crystal  space group  case  method  remark  result
Mo3Si  Pm-3n  Pt_Si center  PBEsol on r2SCAN geometries  not checked against measurements  Pt impurity formation energy, referenced to bulk Pt and bulk Si 0.97 eV
non-crystalline GeSe2  -  one Cl2 molecule, at one cell's lowest site, centred 3.35 Å from the nearest atom of the undisturbed glass, closest contact Cl to Se 2.66 Å  r2SCAN on r2SCAN+rVV10 geometries  not checked against measurements; a learned potential made the glass; for the intact gas, which may also react with the glass; the gas is partly an ion, which semilocal DFT favours  solution energy E_sol (gas-phase reference, negative = bound) -0.06 eV
Pd2Si  P-62m  Ru on Si's site, the lowest of the inequivalent sites  PBEsol on r2SCAN geometries  not checked against measurements  Ru impurity formation energy, referenced to bulk Ru and bulk Si 4.12 eV
TiSi  Pnma  W on Si's site  r2SCAN  not checked against measurements  W impurity formation energy, referenced to bulk W and bulk Si 3.34 eV
an extra Ag atom in amorphous TiO2  -  charge +2, Fermi level at mid-gap, mean over cells' lowest sites  r2SCAN+rVV10 on r2SCAN geometries  not checked against measurements; a learned potential made the glass; charge or spin leaves the guest in some cells  formation energy in the Ag-rich limit (bulk Ag reference) 0.44 eV; formation energy with μ_Ag set to the energy of an isolated Ag atom -2.73 eV
Ag atom dissolved interstitially in amorphous Zn2SiO4  -  charge +2, Fermi level at mid-gap, mean over cells' lowest sites  r2SCAN  not checked against measurements; a learned potential made the glass  formation energy in the Ag-rich limit (bulk Ag reference) 1.97 eV; formation energy with μ_Ag set to the energy of an isolated Ag atom -0.90 eV
Ti2CN  I41/amd  bound F–vacancy pair, with the vacancy on the C site,, F next to 6 Ti, one N atom moved from its own site to a site of C, including the vacancy's formation, F taken from F2 gas, removed C referred to the pure element  r2SCAN+rVV10 on rescaled r2SCAN geometries  not checked against measurements  E_sol (no ZPE) -2.79 eV; energy of solution corrected for zero-point vibrations using r2SCAN frequencies -2.77 eV
WN  Pm-3m  substitutional vanadium impurity at the tungsten site  optB86b-vdW on r2SCAN geometries  not checked against measurements  V impurity formation energy, referenced to bulk V and bulk W -0.63 eV
AlTa2C  P63/mmc  Pd_Ta center  RPBE on r2SCAN geometries  not checked against measurements  Pd impurity formation energy, referenced to bulk Pd and bulk Ta 1.73 eV
NiSi  Pnma  Ca_Si center, rich limits set by the pure elements or spontaneous vacancies, ignoring other compounds  optB86b-vdW on r2SCAN geometries  not checked against measurements  dissolution energy of Ca from bulk Ca (Ni-rich) 0.43 eV; dissolution energy of Ca from bulk Ca (Si-rich) 1.41 eV
RuSi  Pm-3m  Sc on Si's site  r2SCAN  not checked against measurements  Sc impurity formation energy, referenced to bulk Sc and bulk Si -1.14 eV
W2C  P-31m  Sn_W center, rich limits set by the pure elements or spontaneous vacancies, ignoring other compounds  optB86b-vdW on r2SCAN geometries  not checked against measurements  dissolution energy of Sn from bulk Sn (W-rich) 3.39 eV; dissolution energy of Sn from bulk Sn (C-rich) 3.31 eV